First-principles data

Compound & Symmetry & Case & Theory & Volume [Å³/atom] \\
\hline
IBr & P2$_1$/c, monoclinic & at p = 4 GPa & r2SCAN+D3(BJ) & 30.7 \\
TlCdBiCl$_6$ & P312, trigonal & - & LDA & 29.0 \\
Zn$_3$STe$_2$ & Imm2, orthorhombic & - & AM05 & 24.9 \\
In$_3$Ga$_2$P$_2$Sb$_3$ & R3m, rhombohedral & ε_[0001] = -1%, uniaxial & HSE06 & 28.7 \\
vacancy-ordered double perovskite Rb2TeBr6 & Fm-3m & - & GGA-PBEsol & 34.2 \\
Cs$_3$Ag$_2$AuCl$_6$ & C2/m, monoclinic & - & BEEF-vdW & 50.8 \\
CdPSeS$_2$ & C2/m, monoclinic & - & PBEsol+D3(BJ) & 21.4 \\
Hf$_2$Ti$_3$Mn & R-3m, rhombohedral & - & AM05 & 16.8 \\